Computed values

binary-encounter-Bethe (BEB) theory on Hartree-Fock orbitals with an ωB97M-V threshold predicts that gaseous VOBr2 (name: dibromooxovanadium) (remark: not checked against measurements; its ionization threshold is unsure; Hartree-Fock's electronic state may differ from DFT's) has a σ_max (total electron-impact ionization) of 11.6 Å² and an energy of the electron-impact ionisation cross-section maximum of 70 eV.
HSE06-D3//r2SCAN+rVV10 predicts that adsorbed CH3 on the hydroxylated (-111) surface of monoclinic ZrO2, with 4.5 bridging OH groups per nm² (undissociated, 0.75 molecules/nm²) (remark: not checked against measurements) has a binding energy to the surface (negative if bound) of -0.43 eV.